DFT results

tetragonal Cl6CsGe2Rb (space group P4/mmm); DFT (PBE); electron band mass: 0.14 mₑ
monoclinic GeN8Si5 (space group Pm); GFN1-xTB (tight binding); electron band mass: 0.88 mₑ
orthorhombic Mo3S8W (space group Imm2), +1.5% [001] uniaxial strain; DFT (PBE) (remark: doubtful); electron band mass: 0.61 mₑ
BiNbO4 (space group Cmmm); DFT (PBE); electron band mass: 0.56 mₑ